Q: What does r2SCAN on HSE06 geometries give for a Ta dopant on a Hf site next to a Lu dopant on a Hf site (Ta_Hf–Lu_Hf) in baddeleyite-type hafnium(IV) oxide (charge +1, spin 1/2, about C1 symmetry, nucleus: Hf with 7 O at 2.06 to 2.18 Å, 2.16 Å from the atom with the most spin)?
A: The Voronoi spin population of the atom is -0.014 electrons.

Task: estimate the DFT-HSE06 result for a Ni dopant on a Si site (Ni_Si) in 3C-carborundum (3C polytype, charge -1, spin 3/2, about Td symmetry, nucleus: Ni with 4 C at 1.98 Å, part of the defect and with the most spin).
Answer: Voronoi spin population of the atom 1.722 electrons, atomic s spin population ρs (PAW sphere) 0.002 electrons, net p-electron spin within the atom's projector augmented-wave sphere 0.090 electrons and atomic d spin population ρd (PAW sphere) 1.491 electrons

Task: estimate the PBEsol on HSE06 geometries result for a substitutional Pt atom next to a substitutional In atom (Pt_Si–In_Si) in diamond cubic elemental silicon [Fd-3m] (charge 0, spin 1/2, about Cs symmetry, nucleus: Si with 4 Si at 2.35 to 2.36 Å, 3.76 Å from the atom with the most spin, mean of 2 alike).
Answer: Voronoi spin population of the atom 0.025 electrons